DFT results

## Hf4ZrTiN4 (space group Pm)
PW91 results
remark: doubtful: it includes the strain energy of another functional's geometry
heat of formation: -1.5 eV atom⁻¹

## trigonal Sn2S3Se (space group P3m1), tin-site vanadium (next to 3 S and 3 Se), 1/8 substitution
PBE+D3(BJ) results
a-axis length: 3.690 Å
c-axis lattice parameter: 11.56 Å
avg. dopant–NN distance (6 neighbors): 2.474 Å
relative variation of the volume per atom: -2.397 %

## ilmenite-type LiAsO3 (space group R-3), oxygen-site fluorine, 1/24 substitution
HSE06@PBE results
theoretical largest energy gap near the Fermi level: 2.926 eV
theoretical energy separation between the highest filled and lowest empty states: 1.481 eV
net spin magnetic moment per cell: 1 μ_B
max. atomic spin moment ms: 0.244 μ_B

## trigonal CuSi2P3 (space group P3m1), (11-20) surface, slab thickness = 3.7 Å
PBE results
electron affinity: 4.5 eV

## monoclinic Ga4ScYN6 (space group Cm), gallium-site zinc (site 2 of 2), 12.5% Zn-doped
LDA results
net spin magnetic moment per cell: 0.923 μ_B
max. atomic spin moment ms: 0.260 μ_B

## rhombohedral Al2Ga3PAs4 (space group R3m)
PBEsol results
theoretical largest energy gap near the Fermi level: 0.970 eV
theoretical energy separation between the highest filled and lowest empty states: 0.970 eV

## Sr2OS (space group R-3m), (11-20) surface, 4.0 Å film
HSE06@PBE results
theoretical Eg (direct): 3.306 eV

## rhombohedral PdCaBr6 (space group R-3)
HSE06 results
theoretical largest energy gap near the Fermi level: 1.587 eV
theoretical energy separation between the highest filled and lowest empty states: 1.587 eV